First-principles data

(111) surface of iridium with 25% of its fcc hollows occupied by oxygen in a 2×2 superstructure, surface Ir atom (bonded to 9 Ir, and to C of the adsorbate; 1.1 Å below the adsorbate-free surface's top heavy atom) beside intact adsorbed (1,3-cyclohexadiene)(methylcyclopentadienyl)iridium, coverage 0.98 per nm²; r²SCAN+rVV10; minimum bond distance r_min(Ir–Ir): 2.72 Å; maximum Ir–Ir bond length: 2.78 Å; Ir–C bond length to the adsorbate: 2.11 Å